Computed values

compound	space group	case	functional	remark	substitution energy [eV]
1T-vanadium(IV) selenide	P-3m1	substitutional I on the Se site, on 1 of 18 sublattice sites	PET-OMat-S (machine-learned potential)	doubtful: it includes the strain energy of another functional's geometry	0.06
pyrite-type PbO2	Pa-3	Rh substituting for Pb, 1 in 8	OFR2	doubtful: it includes the strain energy of another functional's geometry	0.68
orthorhombic In3GaP3As	Amm2	substitutional Ti on the Ga site, on 1 of 4 sublattice sites	hybrid DFT (HSE06)	doubtful: it includes the strain energy of another functional's geometry	-0.06
hexagonal Sc2Se	P6_3/mmc	substitutional Zr on the Sc site, on 1 of 16 sublattice sites	SevenNet-0 (machine-learned potential)	-	-0.01
monoclinic PdGeS3	C2/m	substitutional Ga on the Ge site, on 1 of 6 sublattice sites	DFT (LDA)	doubtful: it includes the strain energy of another functional's geometry	-0.03
monoclinic In3GaS4	Pm	substitutional Se on the S site (site 4 of 4), on 1 of 16 sublattice sites	DFT (PBEsol)	doubtful: it relaxed to a cell whose proportions differ from the given one's by over 8%	0.24
trigonal Ge3SeTe2	P3m1	substitutional P on the Se site, on 1 of 4 sublattice sites	DFT (PBEsol)	-	0.81
trigonal HfTaCN	P3m1	substitutional B on the C site, on 1 of 9 sublattice sites	DFT (PBEsol)	-	0.93
Mg2Cd2ZnTe5	Cm	As substituting for Te (site 1 of 5), 1 in 15	r2SCAN+D3(BJ)-ATM	-	1.93
rhombohedral Ba2Pd6AlAs	R-3m	substitutional Ga on the Al site, on 1 of 4 sublattice sites	DFT (PBEsol)	-	0.16
Sc4Os7Ge6	Im-3m	Mg substituting for Sc, 1 in 8	DFT (r2SCAN)	-	2.07
monoclinic AgZrPO5	C2/c	substitutional Ge on the P site, on 1 of 4 sublattice sites	DFT (PBEsol)	-	3.66
tetragonal GaAl3As4	I-42m	substitutional Hg on the Al site (site 1 of 2), on 1 of 12 sublattice sites	BEEF-vdW	-	2.19
tetragonal MgZr4Zn	P4/mmm	substitutional Hf on the Zr site (next to 4 Mg and 8 Zr), on 1 of 16 sublattice sites	MACE-MPA-0 (machine-learned potential)	doubtful: it relaxed to a cell whose proportions differ from the given one's by over 8%	0.06
hexagonal lutetium scandium oxide	P6_3/mmc	substitutional Y on the Sc site, on 1 of 6 sublattice sites	hybrid DFT (HSE06)	-	0.45
wurtzite-derived Mg2PN3	-	substitutional Bi on the P site, on 1 of 8 sublattice sites	DFT (PBEsol)	-	6.81
rhombohedral Ti6CSb	R-3	substitutional Sn on the Sb site, on 1 of 4 sublattice sites	MS-B86bl	doubtful: it includes the strain energy of another functional's geometry	0.33
2H-tin(IV) sulfide	P-3m1	substitutional Te on the S site, on 1 of 18 sublattice sites	HSE06+D3(BJ)	doubtful: it includes the strain energy of another functional's geometry	1.02
huntite-type TmAl3B4O12	-	substitutional N on the O site (site 1 of 3), on 1 of 24 sublattice sites	DFT (PBEsol)	doubtful	4.91
In4Te2SeS	R3m	Sb substituting for Te (site 1 of 2), 1 in 8	optPBE-vdW	-	1.25
4H-ZnS	P63mc	Pb substituting for Zn (site 1 of 2), 1 in 16	mBEEF	doubtful: it includes the strain energy of another functional's geometry	2.15
rhombohedral Fe3Pt	R-3m	substitutional Pd on the Pt site, on 1 of 8 sublattice sites	PET-OMat-S (machine-learned potential)	-	0.44
cubic Ba2MgSbO6	Fm-3m	substitutional As on the Sb site, on 1 of 4 sublattice sites	hybrid DFT (HSE06)	-	0.60
orthorhombic Ti2Ru3RhAl2	Pmm2	substitutional W on the Ru site (next to 2 Al, 2 Rh, 4 Ru and 6 Ti), on 1 of 12 sublattice sites	DFT (PBEsol)	-	2.30